DFT results

We ran LAK ΔSCF on r2SCAN geometries on a Ga atom (with a share of the trapped electrons; neighbours O at 1.88, 1.89 and 1.95 Å; nearest metal Ga at 2.77 Å; 1.53 Å from the defect) at an O vacancy (charge 0; the missing O was bonded to 2 In and 2 Ga; nearest metals Ga at 1.5 Å, Ga at 1.9 Å, In at 2.4 Å, In at 2.5 Å and Zn at 3.5 Å) in a-In–Ga–Zn–O with cation ratio In:Ga:Zn = 4:2:3 (remark: not checked against measurements; a learned potential made the glass; it may ionize in a larger cell) and found that its XPS chemical shift ΔEb of the Ga 2p level relative to its mean in the defect-free film is -0.60 eV. When an iron-for-carbon substitution in 4H-carborundum in P63mc (4H structure, C(k) site, charge state 0, Fe off-site as in an interstitial–vacancy complex) is calculated with DFT-r2SCAN, the smallest eigenvalue of the on-site force-constant matrix of Fe is 13.5 eV/Å², the on-site force constant of Fe along the intermediate principal axis is 28.5 eV/Å² and the on-site force constant of Fe along the stiffest direction is 28.8 eV/Å². When C on Al's site in zinc-blende AlP in F-43m is calculated with DFT-r2SCAN (remark: this charge state isn't settled), the distance between C and its nearest neighbor P in the 0 charge state is 2.05 angstrom and the magnitude of the C displacement from its lattice site for defect charge 0 is 0.01 angstrom. When a nitrogen-for-oxygen substitution in rutile stannic oxide in P42/mnm (charge state q = 0, spin S = 1/2, defect density 1×10²⁰ cm⁻³, relaxation time approximation at 300 K) is calculated with r2SCAN + T-matrix and Boltzmann transport (remark: this method missed its lab check; leaves out scattering by the defect's spin or reorientation), the frequency up to which the spectral thermal conductivity integrates to 50% of κ_lat is 3.0 THz and the phonon mean free path Λ corresponding to a normalized cumulative thermal conductivity of 50% is 78 nm. We ran scalar-relativistic r2SCAN on the nitrogen–ruthenium neutral-atom pair in isolation (state: lowest found, energy reference: free atoms) (remark: not checked against measurements) and found that its interaction energy at a separation of 0.15 Å is 10108.3 eV, its interaction energy at a separation of 0.2 Å is 5947.6 eV, its interaction energy at a separation of 0.25 Å is 3741.3 eV, its interaction energy at a separation of 0.3 Å is 2444.6 eV, its interaction energy at a separation of 0.35 Å is 1658.2 eV and its interaction energy at a separation of 0.4 Å is 1166.3 eV. We ran DFT-r2SCAN on a nitrogen interstitial defect in quartz (silicon dioxide) in P3221 (minimum-energy configuration at every charge state) (remark: not checked against measurements) and found that its (+/0) donor level above the valence band is 1.45 eV, its pressure coefficient of the (+1/0) transition level relative to the valence band maximum is 23 meV/GPa and its pressure coefficient of EC − ε(+1/0) is 71 meV/GPa. When the transformation of NH3 plus Si(OH)3(SiH3) into Si(OH)3(NH2) plus SiH4 under aqueous conditions (pure water as a continuum only, non-dissociated solutes at 1 mol/L) is calculated with ωB97M-V/C-PCM//B3LYP-D4 (remark: checked against only a few measurements), the reaction Gibbs energy ΔrG at 25 °C is -83.6 kJ mol⁻¹. We ran transition-state theory with Eckart tunneling on CCSD(T)//ωB97X-D3(BJ) on the gas-phase reaction SiCl(CH3)3 + cyclo[NHSiH2NHSiH2] → Si(CH3)3(NHSiH2NHSiH2Cl) (second reactant: a molecular model of a silazane ring of two Si; surface modeled: silicon nitride) (remark: not checked against measurements; a structure keeps a stray imaginary mode) and found that its log10 k_HPL at 100 °C (k in cm³/molecule/s) is -29.3, its log10 k_HPL at 200 °C (k in cm³/molecule/s) is -26.4, its log10 k_HPL at 300 °C (k in cm³/molecule/s) is -24.5 and its log10 k_HPL at 400 °C (k in cm³/molecule/s) is -23.1. We ran CCSD(T)//PBE0-D3(BJ) on the gas-phase reaction BiBr2 → BiBr + Br (remark: not checked against measurements; spin-orbit coupling is treated only roughly) and found that its bond dissociation enthalpy at 298 K is 204.1 kJ mol⁻¹. We ran DFT (LDA) on wurtzite AlN with B on 8.33% of the cation sites ((0001) film at +3% biaxial strain, one quasi-random Al44B4N48 cell, uniform polarization reversal through the layered hexagonal structure) and found that its spontaneous polarization Ps (half the switched charge along c) is 124.8 μC/cm2. We ran DFT-r2SCAN on a chromium substitutional in cubic elemental silver in Fm-3m and found that its ΔV_rel, 216-site supercell is -0.6 Å³, its shortest defect–Ag distance is 2.89 angstrom, its Bader net charge of the chromium atom forming the defect is 0.75 e and its local magnetic moment of the Cr defect atom, positive when parallel to the cell's total moment is 4.04 μ_B. When an m-ZrO2 (-111) slab in vacuum (P21/c, 2 cation layers) (with 4 adsorbed H2O per face in a 44 Å² surface unit cell) is calculated with r2SCAN+rVV10 (remark: not checked against measurements), the average bond length d_avg in cation layer 1 from the surface (mean of both sides of the slab) is 2.150 angstrom. We ran r2SCAN+rVV10 on the reaction Zn* + F* + SiH4(g) → ZnH* + SiH3F(g) at a top Zn atom (originally bonded to 5 F) on ZnF2(110) (1.65 nm² cell) (remark: not checked against measurements; a state may be metastable) and found that its reaction energy for uptake of the ligand is 0.22 eV. We ran DFT-r2SCAN on an O atom (bonded to 2 Ga and 1 Zn; 3.27 Å from the defect) at an O vacancy (charge 0; the missing O was bonded to 2 In, 1 Ga and 1 Zn; nearest metals Zn at 1.7 Å, Ga at 1.7 Å, In at 2.6 Å, In at 3.0 Å and In at 3.7 Å) in a-In–Ga–Zn–O with cation ratio In:Ga:Zn = 3:2:1 (remark: not checked against measurements; a learned potential made the glass; with the core hole its sign may differ) and found that its O 1s XPS binding energy shift (initial-state approximation) referenced to the mean of all O sites in the defect-free film is 0.08 eV and its initial-state contribution to the O 1s binding energy shift, referenced to the same atom with no defect present is -0.08 eV. We ran HSE06 on r2SCAN geometries on a Zn atom (neighbours O at 1.87, 1.90, 1.96 and 2.12 Å; H at 1.79 Å; nearest metal In at 3.06 Å; 1.79 Å from the defect) at interstitial H (charge 0; as H on metal; nearest metals Zn at 1.8 Å, In at 2.1 Å, In at 2.7 Å, Ga at 3.2 Å and In at 3.5 Å) in amorphous InGaZnO4 (cooled at 270 K/ps) (remark: a learned potential made the glass; the structure isn't a minimum in HSE06; this form is never the stable one in HSE06) and found that its local s spin magnetization inside the PAW sphere is -0.014 electrons, its p-projected spin density integrated over the atomic PAW sphere is -0.009 electrons and its d-projected spin population within the atomic PAW sphere is 0.083 electrons. When a Zn atom (bonded to 4 O; 3.91 Å from the defect) at interstitial H (charge -1; as a hydroxyl; nearest metals Zn at 2.4 Å, Zn at 2.4 Å, Zn at 2.5 Å, Ga at 2.8 Å and In at 3.0 Å) in a-In–Ga–Zn–O with cation ratio In:Ga:Zn = 1:1:2 is calculated with DFT-r2SCAN (remark: such values missed their lab check; a learned potential made the glass; it may ionize in a larger cell; metals trap two of the electrons, and in HSE06 such forms are almost never as stable as charge +1), the C_Q(⁶⁷Zn) is 19.8 MHz and the asymmetry parameter η of the electric field gradient tensor is 0.71. We ran r2SCAN+rVV10 on one Mg atom on a defect-free, freestanding hexagonal SiO2 bilayer (at its adsorption site) and found that its net Bader charge of Mg is 0.06 e, its site-projected moment of Mg (Hirshfeld scheme) is 0.00 μ_B, its total magnetization is 0 μ_B, its shortest magnesium–oxygen distance is 4.03 angstrom and its shortest magnesium–silicon distance is 4.72 angstrom. When wurtzite AlN with Hf on 6.25% of the cation sites and compensating vacancies on 2.08% of the cation sites (stress-free, one quasi-random Al44Hf3N48 cell) is calculated with DFT-r2SCAN (remark: the same calculation in r2SCAN+rVV10 missed its lab check), the ε∞ (E ⊥ c) is 4.38 and the electronic dielectric constant along [0001] is 4.58. When the surface step SiI3OC(CH3)(CHC(CH3)(O))* → SiI2OC(CH3)(CHC(CH3)(O))* + I* on the Ni/Si-terminated NiSi(111) surface is calculated with harmonic transition-state theory on r2SCAN+rVV10//rev-vdW-DF2 (remark: the same calculation in rev-vdW-DF2 missed its lab check on barriers; the barrier may be too low, as DFT didn't follow the whole path), the log₁₀(k_−1/s⁻¹), reverse step, per site with θ = 1 for each reacting adsorbate, T = 300 °C is -4.0 and the log10 of the reactive sticking coefficient at 300 °C is 0.0. When initially bare Mo(100), after adsorbing 15.2 F per nm² (0.79 nm² cell) is calculated with r2SCAN+rVV10 (remark: r2SCAN+rVV10's magnetism here may be an artefact), the number of back bonds broken in the simulation cell is 0.0. We ran PBE0-D3(BJ) on gaseous SiMe2F2 and found that its total dipole moment is 2.39 D, its E_HOMO is -8.99 eV, its calculated ΔE_HOMO-LUMO is 8.68 eV, its zero-point vibrational energy is 209.3 kJ mol⁻¹, its absolute entropy at 298 K (standard state) is 337 J/(mol K) and its strongest IR band position (harmonic) is 945 1/cm. When a magnesium-for-gallium substitution in gallium(III) nitride (charge 0, spin 1/2, about C1 symmetry, nucleus: Ga with 4 N at 1.91 to 1.96 Å, 3.8 Å from the atom with the most spin, mean of 2 alike) is calculated with PBEsol on HSE06 geometries (remark: may not be the lowest state of this charge; the cell is far too small for this state; not a gapped ground state in this method; the isotropic part lacks core polarization), the isotropic hf interaction constant a of ⁶⁹Ga is -12.8 MHz and the axial hyperfine coupling constant b of ⁶⁹Ga (with A∥ = a + 2b) is 0.84 MHz. When the gas-phase reaction CF2CCHCCF → CFCCHCCF + F is calculated with r2SCAN+rVV10//PBE0-D3(BJ) (remark: not checked against measurements), the ΔH_298K of reaction is 453.8 kJ mol⁻¹. We ran LAK on La3Cu4P4O2 in I4/mmm (r2SCAN structure) and found that its G/A (ballistic) across (001) is 0.0589 ×10¹⁵ S/m², its G/A (ballistic) across (100) is 0.280 ×10¹⁵ S/m², its G/A (ballistic) across (110) is 0.243 ×10¹⁵ S/m², its G/A (ballistic) across (101) is 0.278 ×10¹⁵ S/m² and its G/A (ballistic) across (111) is 0.243 ×10¹⁵ S/m². When Ge on Al's site in CuAu-ordered GaAlAs2 in P-4m2 (an ordered alloy, with the pure elements as reservoirs) is calculated with DFT-HSE06 (remark: not checked against measurements), the formation energy with the Fermi level at midgap is 1.43 eV, the favored charge state for the Fermi level at the gap center is 1 e, the formation energy E_f of the defect with charge +1 for a Fermi level at the top of the valence band is 0.50 eV and the formation energy E_f of the defect with charge 0 for a Fermi level at the top of the valence band is 2.26 eV. When the aqueous cleavage of the Si-O bond of Si(CH3)-O at a corner of the cage Si4O6, whose other corners bear H (a cluster model of a low-k organosilicate) by OH⁻ (3 further explicit waters, etchant at 1 mol/L, associative path) is calculated with r2SCAN-D4/SMD//B3LYP-D4 (remark: this method missed its lab check), the Gibbs free energy of association of the separated reactants into the reactant complex at 25 °C is 37.3 kJ mol⁻¹, the ΔG‡(TS1) vs. separated reactants (Si–O formation, 25 °C) is 47.9 kJ mol⁻¹, the free energy of the adduct intermediate relative to the isolated reactants at 25 °C is 5.5 kJ mol⁻¹, the free energy of the second transition state (Si–O bond breaking) relative to the isolated reactants at 25 °C is 7.8 kJ mol⁻¹ and the G_rel of the product complex (25 °C, reference: infinitely separated reactants) is -89.2 kJ mol⁻¹. When an intermediate of the gas-phase ligand exchange Rh(acac)3 + BH3 → RhH(acac)2 + BH2OC(CH3)(CHC(CH3)(O)) (singlet, with both the old and the new bonds; acac: acetylacetonate) is calculated with PW6B95-D3(BJ)//ωB97X-D3(BJ) (remark: not checked against measurements), the ΔH_298 with respect to the isolated reactants is -83.6 kJ mol⁻¹. When a single carbon atom on the (111) face of iridium is calculated with RPBE (remark: not checked against measurements), the adsorption energy referenced to the isolated gas-phase atom (negative if bound) is -6.851 eV. We ran scalar-relativistic PBE0 on the indium–iridium neutral-atom pair in isolation (state: lowest found, energy reference: free atoms) (remark: not checked against measurements; lacks spin-orbit coupling, which matters here) and found that its interaction energy at a separation of 1.8 Å is 6.574 eV, its interaction energy at a separation of 2 Å is 0.529 eV, its interaction energy at a separation of 2.2 Å is -1.762 eV and its interaction energy at a separation of 2.4 Å is -2.573 eV. When the polar Pca2₁ phase of ZrO2 with 6.25 cat.% Ga and F on 3.12% of anion sites (zero stress, one Zr30Ga2O62F2 special quasirandom structure (SQS)) is calculated with DFT-HSE06 (remark: not checked against measurements), the calculated band-gap energy (counting any defect levels) is 5.65 eV. When the aqueous cleavage of the Si-O bond of Si(OSiH3)2(OH)-OSiH3 (a cluster model of SiO2) by water (3 further explicit waters, in pure water, associative path) is calculated with PBE0-D3(BJ)/SMD//B3LYP-D4 (remark: this method missed its lab check), the Gibbs free energy of association of the separated reactants into the reactant complex at 25 °C is 14.0 kJ mol⁻¹, the ΔG‡(TS1) vs. separated reactants (Si–O formation, 25 °C) is 60.9 kJ mol⁻¹, the ΔG for forming the first intermediate, an adduct, from the separate reactants at 25 °C is 54.8 kJ mol⁻¹, the Gibbs free energy of the second intermediate (adduct) relative to the separated reactants at 25 °C is 79.7 kJ mol⁻¹, the relative Gibbs energy of intermediate 3 (adduct, 25 °C, separated reactants = 0) is 71.9 kJ mol⁻¹ and the Gibbs free energy of the fourth transition state (Si-O bond cleavage) relative to the separated reactants at 25 °C is 78.0 kJ mol⁻¹. When the product complex of the gas-phase protolysis Rh(C2H4)2Cp + HI → Rh(C2H4)2I + CpH (singlet) is calculated with ωB97X-D3(BJ), the entropy relative to the separated reactants at 298 K and 1 bar is -160.5 J/(mol K) and the sum of Hirshfeld charges on the atoms of the first reactant is 0.30 e.